Calculated properties

Crystal; Space group; Theory; Result
P-doped ZnTe (10^19.42 cm⁻³) grown at 1000 °C with an anion share of 0.45; -; r²SCAN; "log10 of the holes per cm³ 19.42; log10 of the compensating charge per cm³ 13.31; supersaturation -0.433 eV"
ZrHfSe; P4/nmm; r²SCAN+rVV10; "density 9.28 g/cm³; cohesive energy 6.02 eV/atom; states at Fermi level 0.501 per eV per atom"